The etch step Cl2(g) → Cl (held as an anion, near the surface but with no covalent bond to it) + Cl (on the site's own Si and its neighbour Ge), with the surface's Si-Ge (the named bond) parted (the first reaction of Cl2 near the Si-Ge dimer bond of (*Ge)2(*GeCl)SiCl; Ge in place of three of the site's Si neighbours) on Si(100)-(2×1), with one Cl on each dimer atom (1.18 nm² cell) was studied in HSE06-D3(BJ)//r²SCAN+rVV10 with a ωB97M-V cluster correction (remark: r2SCAN+rVV10 missed its lab check on barriers; another bond may react more easily), where its activation energy Ea, referenced to the adsorbed state equals 0.96 eV, its saddle-point energy relative to the separated reactants equals 0.79 eV, its reverse reaction barrier equals 0.47 eV and its overall barrier height, max(Ej − Ei) for state j after state i equals 0.96 eV. The etch step (*O)3SiH + H2O(g) → (*O)2SiH(OH) + *OH (H2O breaking the Si-O back bond) on hydroxylated α-cristobalite SiO₂(101) surface with a single-silanol density of 4.9 OH/nm² (1.63 nm² cell) was studied in RPBE//r²SCAN+rVV10 (remark: r2SCAN+rVV10 missed its lab check on barriers), where its activation energy Ea, referenced to the adsorbed state equals 1.90 eV, its saddle-point energy relative to the separated reactants equals 1.54 eV and its reverse reaction barrier equals 0.51 eV.